| Formula | Symmetry | Method | Unit-cell parameter a [Å] | Unit-cell edge length c [Å] | D_calc [g/cm3] | ⟨dNN⟩ [Å] | Minimum interatomic distance [Å] |
|---|---|---|---|---|---|---|---|
| trigonal MgAuP | P3m1 | PBEsol | 4.118 | 8.078 | 7.063 | 2.470 | 2.323 |